DFT results

GeSi2 (P-3m1), (11-20) face, 7.8 Å slab, dangling bonds saturated with H / HSE06@PBE / computed Eg 1.83 eV
MoWTeS3, two-dimensional crystal / HSE06 / computed Eg 0.49 eV